Compound, Space group, Case, Functional, Remark, Result
ordered Cu₂Hf₀.₅Zr₀.₅Se₃, Pm, +1.6% uniaxial strain along [010], r2SCAN+D3(BJ), -, strain-induced change in total energy 1.849 meV per atom; uniaxial stress (tension positive) 1.784 GPa
BaYAgSe₃, Cmcm, -1% biaxial strain in the (001) plane, PBEsol, -, strain-induced change in total energy 2.018 meV per atom; mean in-plane normal stress in the tension-positive convention -1.129 GPa
AlGa4NP4, R3m, -4.5% biaxial strain in the (0001) plane, r2SCAN, -, strain-induced change in total energy 55.71 meV per atom; mean in-plane normal stress in the tension-positive convention -11.64 GPa
Cu2ZnGeS2Te2, C2, -1.2% biaxial strain in the (001) plane, r2SCAN, -, strain-induced change in total energy 2.173 meV per atom; mean in-plane normal stress in the tension-positive convention -1.310 GPa
Nb₃V, Cmcm, -3% uniaxial strain along [001], SevenNet-0 (machine-learned potential), -, strain-induced change in total energy 4.021 meV per atom; uniaxial stress (tension positive) -2.418 GPa
Co₄AgRu₅, P4/mmm, -2% uniaxial strain along [100], SevenNet-0 (machine-learned potential), -, strain-induced change in total energy 2.116 meV per atom; uniaxial stress (tension positive) -2.789 GPa
Au6CuAl2, C2/m, +3.6% biaxial strain in the (001) plane, MACE-MPA-0 (machine-learned potential), -, strain-induced change in total energy 11.85 meV per atom; mean in-plane normal stress in the tension-positive convention 3.090 GPa
In₃Al₂N₄As, Imm2, "+1.6% biaxial strain in the (001) plane, other dimensions held", PET-MAD-S 1.6 (machine-learned potential), -, strain-induced change in total energy 6.581 meV per atom; mean in-plane normal stress in the tension-positive convention 4.161 GPa
Mg₃Pd₄Ga₂, P3̄m1, +1.2% biaxial strain in the (0001) plane, HSE06, doubtful, strain-induced change in total energy 3.264 meV per atom
CoNiGe₂Si₂, R3m, +3% biaxial strain in the (0001) plane, r2SCAN, doubtful, strain-induced change in total energy 20.16 meV per atom
HfZr₂Se₆, P3̄1c, -1% biaxial strain in the (0001) plane, rev-vdW-DF2, -, strain-induced change in total energy 2.199 meV per atom; mean in-plane normal stress in the tension-positive convention -1.375 GPa
SnMg2F6, P-62m, +1% uniaxial strain along [0001], LDA, -, strain-induced change in total energy 0.289 meV per atom; uniaxial stress (tension positive) 0.873 GPa
Fe₇Ni₂, P3̄m1, +1.2% biaxial strain in the (0001) plane, PBEsol, -, strain-induced change in total energy 3.998 meV per atom; mean in-plane normal stress in the tension-positive convention 5.048 GPa
TiSnPtS6, P3m1, +0.8% biaxial strain in the (0001) plane, r2SCAN+rVV10, -, strain-induced change in total energy 1.468 meV per atom; mean in-plane normal stress in the tension-positive convention 1.479 GPa
CsPdO6Br, P312, "+2.25% biaxial strain in the (11-20) plane, other dimensions held", r2SCAN, -, strain-induced change in total energy 5.674 meV per atom; mean in-plane normal stress in the tension-positive convention 2.651 GPa
Ca₃GeO₅, P4̄3m, "-1.5% biaxial strain in the (001) plane, other dimensions held", SevenNet-l3i5+D3(BJ) (machine-learned potential), -, strain-induced change in total energy 4.336 meV per atom; mean in-plane normal stress in the tension-positive convention -3.352 GPa
VCo3, P63/mmc, -1% biaxial strain in the (10-10) plane, MEAM (force field), -, strain-induced change in total energy 2.050 meV per atom; mean in-plane normal stress in the tension-positive convention -2.975 GPa
C, R3̄m, +3.6% shear strain between [1-100] and [11-20], rVV10, doubtful: the cell may not be fully relaxed, strain-induced change in total energy 15.58 meV per atom; σ_shear 15.18 GPa
Sc₄Pt₃Zn, P4/mmm, +1.6% biaxial strain in the (001) plane, PBEsol, doubtful, strain-induced change in total energy 4.650 meV per atom
PbSn₂S₃, P3̄m1, "-2.25% uniaxial strain along [1-100], other dimensions held", PBEsol, -, strain-induced change in total energy 4.405 meV per atom; uniaxial stress (tension positive) -2.427 GPa
In₃PAsSb, Pm, -2.4% uniaxial strain along [100], PBEsol, -, strain-induced change in total energy 3.557 meV per atom; uniaxial stress (tension positive) -1.522 GPa
Sr₂Nb₂O₇, Cmc2₁, -2.4% uniaxial strain along [001], PBEsol, -, strain-induced change in total energy 4.375 meV per atom; uniaxial stress (tension positive) -4.156 GPa
Au₃Mg₄, I4/mmm, +3.6% biaxial strain in the (110) plane, PET-OMat-S (machine-learned potential), -, strain-induced change in total energy 18.41 meV per atom; mean in-plane normal stress in the tension-positive convention 3.973 GPa
SnPtO4, Cmmm, -0.75% biaxial strain in the (100) plane, mBEEF, -, strain-induced change in total energy 3.218 meV per atom; mean in-plane normal stress in the tension-positive convention -4.799 GPa